With PBEsol, we obtain for a (110) slab of HfCoNiIn (F-43m) (4.4 Å thick layer) an E_vac − EF of 4.02 eV.
Calculations on a (010) slab of CaIrIn2 (Cmcm) (10.4 Å thick layer) with PBEsol yield an E_vac − EF of 2.80 eV.
Calculations on W substituting for V in HfVGa (Imma) (1 in 12) with PET-OMat-S (machine-learned potential) yield a ΔE_sub of 0.21 eV.
With r2SCAN, we obtain for Rh3Al (P4/mbm) an a-axis length of 5.185 Å and a lattice parameter c of 4.068 Å.
Calculations on a neutral Pt vacancy in Co2PtNi (I4/mmm) (36-atom cell) with r2SCAN+rVV10 yield an electronic DOS in a window of about ±0.4 eV centered on the Fermi energy of 0.842 states/eV per atom, a spin polarization near EF of -66.29 %, a total spin magnetic moment of the cell of 45.52 Bohr magnetons and a largest single-site spin moment (m_max) of 2.128 Bohr magnetons.
With r2SCAN, we obtain for a (010) slab of Ti2HfMoC4 (C2/m) (6.2 Å thick layer) an electronic DOS in a window of about ±0.2 eV centered on the Fermi energy of 0.343 states/eV per atom.
With r2SCAN, we obtain for a bismuth-for-hafnium substitution in rock-salt HfC (1 in every 16 substituted) an electronic DOS in a window of about ±0.4 eV centered on the Fermi energy of 0.198 states/eV per atom.
With optB88-vdW, we obtain for a (100) slab of TaMo3 (C2/m) (7.9 Å thick layer) an E_vac − EF of 3.81 eV.
With PBEsol, we obtain for the neutral nitrogen vacancy (site 3 of 4) in ordered In0.75Al0.25N (Pmn21) (32-atom simulation cell, with respect to the elemental phases) a defect formation enthalpy ΔHf of 1.45 eV.
Calculations on a tellurium-for-tantalum substitution (site 2 of 2) in 6R-TaS2 (1 in every 8 substituted) with HSE06 (remark: doubtful: it includes the strain energy of another functional's geometry) yield a ΔE_sub of 5.28 eV.
Calculations on a neutral antimony antisite on the arsenic site in B4PAsSb2 (I-42m) (32-atom simulation cell, with respect to the elemental phases) with MS0 (remark: doubtful: it includes the strain energy of another functional's geometry) yield a defect formation enthalpy ΔHf of 0.78 eV.
With HSE06@PBE, we obtain for a (11-20) slab of MgS2 (R-3m) (7.9 Å thick layer) an E_vac − E_VBM of 5.86 eV.
Calculations on a (100) slab of HgS (Pmn21) (3.8 Å thick layer) with HSEsol yield a spectral absorptance of the suspended film at a wavelength of 589 nm of 2.130 % and a spectral absorptance of the suspended film at a wavelength of 193 nm of 8.955 %.
With HSE06, we obtain for the (10-11) surface of D019 WIr3 (P63/mmc) (6.4 Å film) (remark: doubtful: it includes the strain energy of another functional's geometry) a surface energy per unit area of 3.62 J m⁻².
Calculations on the (0001) surface of Cu3Sn (P63/mmc) (4.2 Å film) with PBEsol yield a surface energy per unit area of 1.12 J m⁻².
With LDA, we obtain for a two-dimensional structure of ordered HfTaS1.5Se2.5 (Pm) (1L) an electronic DOS in a window of about ±0.2 eV centered on the Fermi energy of 0.436 states/eV per atom.
Calculations on a barium-for-yttrium substitution in YScO3 (Imma) (1 in every 6 substituted) with r2SCAN yield a total spin magnetic moment of the cell of 1 Bohr magnetons and a largest single-site spin moment (m_max) of 0.640 Bohr magnetons.
With mBEEF, we obtain for a (10-10) slab of Sr3P2 (P-3m1) (13.2 Å thick layer) (remark: doubtful: it includes the strain energy of another functional's geometry) a surface energy per unit area of 1.08 J m⁻².
Calculations on a sheet of MgI2 (R-3m) (2 layers) with r2SCAN+rVV10 yield an energy of cleavage of 0.19 J m⁻².
Calculations on a (010) slab of Ba4Bi2S (C2/m) (9.6 Å thick layer) with HISS+SOC yield a theoretical Eg (direct) of 0.316 eV.
With PBEsol, we obtain for a (100) slab of HfTi2SiO8 (Cmm2) (9.6 Å thick layer) an E_vac − E_VBM of 7.34 eV.
With LDA, we obtain for a two-dimensional structure of HgBr2 (P-3m1) (4L) a theoretical bandgap of 1.59 eV. In the lab, bulk HgBr2 (Cmc21) shows a band gap of 3.5 eV (end member of Hg(Br,I)2 series).
With HSE06, we obtain for KHTe (P1) (remark: doubtful) a theoretical widest band gap in the vicinity of the Fermi level of 1.052 eV and a theoretical ε(lowest unoccupied) − ε(highest occupied) of 1.052 eV.
With r2SCAN, we obtain for the neutral magnesium vacancy in CsMg2Zn2As3 (Pmmm) (supercell of 32 atoms) an average outward displacement of the defect's nearest neighbors of -0.025 Å and a largest displacement of a host atom of 0.197 Å.
With r2SCAN, we obtain for a (110)-oriented film of YMnAu4 (~8 Å thick, outermost Au replaced by Cu) a net magnetic moment μ of 0.73 μB/atom.
With PET-OMAD-S (machine-learned potential), we obtain for a neutral lanthanum interstitial in La2Pd4Zn3In (P-4m2) (30-atom simulation cell, with respect to the elemental phases) (remark: doubtful: it relaxed to a cell whose proportions differ from the given one's by over 8%) a defect formation enthalpy ΔHf of 1.64 eV.
Calculations on a platinum-for-iron substitution in Fe2B (I4/mcm) (1 in every 16 substituted) with MACE-MPA-0 (machine-learned potential) yield a ΔE_sub of 0.59 eV.
With LDA, we obtain for a (100) slab of ZrMoN (P4/nmm) (4.8 Å thick layer) an E_vac − EF of 3.81 eV.
Calculations on Na3CaTa4N8 (R-3m) with r2SCAN yield a volumetric mass density of 8.263 g/cm³, an average nearest-neighbour interatomic distance of 2.205 Å, an a-axis length of 6.250 Å, a lattice parameter c of 16.84 Å, an average distance from Ca to its 6 nearest neighbors of 2.454 Å and an average distance from Na to its 6 nearest neighbors of 2.471 Å.
With MS-PBEl, we obtain for a (001)-oriented film of FeCo6Ni2 (thickness ≈ 10 Å, indices referred to the ordered cell, Pt substituted for the outermost Co) a theoretical bandgap of 0.00 eV.
With r2SCAN, we obtain for PdTl2Cl6 (Fm-3m) a heat of formation of -0.92 eV atom⁻¹.
With HSE03, we obtain for a (110) slab of CaAu3Sn3 (P21/m) (8.0 Å thick layer) (remark: doubtful: it includes the strain energy of another functional's geometry) a surface energy per unit area of 0.54 J m⁻².